DFT results

Al2Cu2Ag (space group No. 160)
functional: PBE
average volume per atom: 14.7 A^3/atom

ordered GaAs0.5P0.5 (space group No. 8), -1% strain applied along the [001] axis
functional: GFN1-xTB (tight binding)
strain energy: 0.883 meV atom⁻¹
tension-positive uniaxial stress: -1.230 GPa

PbHfN2 (space group P3m1)
functional: PBE+D3(BJ)
electron effective mass m*: 0.44 m_e

In2ZnSiO6 (space group No. 148), biaxial ε∥ = +1%, (0001) plane
functional: PBE
calculated bandgap energy: 1.46 eV

ReNbS4, isolated sheet, ε_biax = +1.2% in plane
functional: HSE06@PBE
calculated bandgap energy: 1.66 eV

Cd6S5Se (space group No. 115)
functional: PBEsol
formation energy from the elements: -0.63 eV per atom

rutile-type tungsten(IV) oxide
functional: PBEsol
remark: without LO-TO splitting
maximum zone-center phonon frequency (no LO-TO splitting): 742 1/cm

ReMoS2Se2 (space group No. 6), biaxial ε∥ = +2.4%, (001) plane
functional: WC+SOC
density of states N(E) averaged over approximately EF ± 0.4 eV: 0.224 states/eV per atom